Simulation summary

r²SCAN gives a Sc dopant on a Zr site (Sc_{Zr}) in InPd₆Zr (P4/mmm, tetragonal) (1 in 4) a lattice constant a of 4.001 Å, a lattice constant c of 8.010 Å, a mean distance from the doped site to its 12 nearest neighbours of 2.821 Å and a change in volume per atom of -0.200 %.